rhombohedral double perovskite TaBiBa2O6 / DFT-PBEsol / mean atomic volume 15.9 Å³ per atom